Simulation summary

When Si on Hf's site next to Sr on Hf's site in HfZrO4 (space group Pc) (polar orthorhombic phase, Hf and Zr in alternate (001) planes, charge -1, spin 1/2, about C1 symmetry, nucleus: Zr with 7 O at 2.06 to 2.34 Å, 2.15 Å from the atom with the most spin) is calculated with PBEsol on HSE06 geometries (remark: this charge is never the stable one; the isotropic part lacks core polarization), the ⁹¹Zr dipolar hyperfine term T (A∥ = a_iso + 2T) is -2.99 MHz.
When a Ti–Si defect pair (TiZr–SiZr) in baddeleyite (zirconia) (charge +1, spin 1/2, about C1 symmetry, nucleus: Zr with 7 O at 2.02 to 2.46 Å, 2.12 Å from the atom with the most spin) is calculated with r2SCAN on HSE06 geometries (remark: a lower, rearranged state exists; the isotropic part lacks core polarization; in a test radical the isotropic part was over 25% off the all-electron value), the ⁹¹Zr dipolar hyperfine term T (A∥ = a_iso + 2T) is 0.68 MHz.